{"compound": "Al2 C3 Zr5", "space_group": "#166", "method": "phonons alone in PBEsol, at 300 K", "300 K mean free path of conduction electrons [nm]": 9.2}
{"compound": "Ca1 La2 O6 Pt1", "space_group": "#14", "method": "r²SCAN", "magnetization M [μ_B/atom]": 0.00}
{"compound": "α-BiB3O6", "space_group": "C2", "method": "AMSET without the carriers' screening of phonons (r2SCAN's bands fitted to HSE06's, with spin-orbit coupling)", "Seebeck coefficient calculated with AMSET at 900 K and an electron concentration of 10¹⁹ cm⁻³ [μV/K]": -578, "Fröhlich scattering rate for electrons in the pristine material at 900 K [per ps]": 1650.1, "ratio of POP to total scattering rate for electrons in the pristine crystal at T = 900 K [%]": 67}
{"compound": "Fe3 Ga2 Mn3", "space_group": "#115", "system": "double counting: fixed, bands: r2scan, kelvin: 600, wavelength: 5000", "method": "r2SCAN+DMFT at 600 K with a fixed double counting", "computed paramagnetic-state gap in the dynamical mean-field theory calculation of optical properties [eV]": 0.0, "DMFT reflectance at 5000 nm [%]": 83, "DMFT absorption coefficient at 5000 nm [per μm]": 26.3, "DMFT optical spectral weight below 0.5 eV relative to band theory [%]": 57, "α_sol (flat surface, DMFT) [%]": 38.2, "light transmittance τv (metal film, thickness 10 nm, DMFT) [%]": 23}
{"compound": "Ca2 O8 Zr3", "space_group": "#12", "method": "harmonic phonons in HSE06 (as a correction to r2SCAN's)", "per-axis RMS thermal displacement of Zr atoms at 298 K from HSE06 [Å]": 0.07, "average vibrational frequency of Zr (HSE06) [cm-1]": 229}
{"compound": "Ge3 Nb3 Sc2", "space_group": "#38", "method": "linear response in r2SCAN", "λ": 0.37}
{"compound": "HoPt4", "space_group": "Cmmm", "method": "phonons alone in r2SCAN, at 300 K", "mean free path of conduction electrons at 300 K with the r2SCAN meta-GGA [nm]": 7.9}
{"compound": "Ga1 Te2 Y3", "space_group": "#71", "method": "r²SCAN", "bulk elastic modulus [GPa]": 60}